DFT results

According to r2SCAN meta-GGA, Nb7Au in P4/mmm (at 8 GPa) has a volume of 17.2 Å³ per atom. At the HSE06 hybrid DFT level, tetragonal KNa2VO4 in I-42m, No. 121 shows a volume of 15.2 Å³ per atom. According to DFT (PBEsol), monoclinic In3AlGa2P5Bi in Cm, No. 8 has a volume of 24.4 Å³ per atom. According to r2SCAN meta-GGA, Heusler Co2MnGa in Fm-3m, No. 225 has a volume of 11.4 Å³ per atom. At the DFT (PBEsol) level, Ca2YN2 in C2/m shows a volume of 19.4 Å³ per atom. According to r2SCAN+rVV10, SnSeS in I212121 (remark: doubtful: it relaxed to a cell whose proportions differ from the given one's by over 8%) has a volume of 28.9 Å³ per atom. According to DFT (PBEsol), tetragonal W5Cu in P4/mmm, No. 123 has a volume of 15.0 Å³ per atom. According to TPSS, tetragonal Zn2RhCu in P4mm, No. 99 has a volume of 13.1 Å³ per atom. At the rMS-RPBEl level, tetragonal HfZrZnIn in I4/mmm, No. 139 (at 10 GPa) shows a volume of 18.2 Å³ per atom. At the r2SCAN-L level, orthorhombic NbMo in Imma, No. 74 shows a volume of 16.9 Å³ per atom. According to optB88-vdW, tetragonal LaPdGa2Si in I4mm, No. 107 has a volume of 20.1 Å³ per atom. At the DFT-LDA level, tetragonal TiCuGeSi in P4/nmm, No. 129 shows a volume of 13.8 Å³ per atom.